PBEsol on rescaled r²SCAN geometries run on RuTi in Pm-3m, #221, bound N–vacancy pair, with the vacancy on the Ru site, (remark: not checked against measurements) finished: log10 of the vacancies per host atom needed to trap half of the N (100 °C) = -23.4, log10 of the vacancies per host atom needed to trap half of the N (400 °C) = -13.1, log10 of the vacancies per host atom needed to trap half of the N (800 °C) = -8.4